According to ωB97M-V//r2SCAN+rVV10, the reaction O-H* + AlMe2(OiPr) → O-AlMe(OiPr)* + CH4 (AlMe2(OiPr) = isopropoxodimethylaluminium) on a-SiO2 slab with 4.1 surface OH per nm² (A = 1.45 nm² per cell) (remark: r2SCAN+rVV10 missed its lab check on barriers; one patch of a glass that a learned potential made; the adsorbed and transition states count from slightly different forms of the surface; the slab has a lower form) has a reaction barrier from the adsorbed state of 0.81 eV. According to HSE06-D3(BJ)//r2SCAN+rVV10 with a ωB97M-V cluster correction, the etch step (*O)(*Si)(*SiH)SiF + HF(g) + H2O(g) → (*Si)(*SiH)SiF2···*OH + H2O(g) (HF adding across the Si-O back bond, with H2O as the proton's relay; O inserted in one of its back bonds) on Si(100)-(2×1):H with one H per dimer atom (simulation cell of 1.18 nm²) (remark: r2SCAN+rVV10 missed its lab check on barriers) has an activation energy E_a with respect to the adsorbed reactant state of 0.81 eV, a TS energy relative to isolated reactants of -0.03 eV and an E(TS) − E(adsorbed products) of 0.23 eV.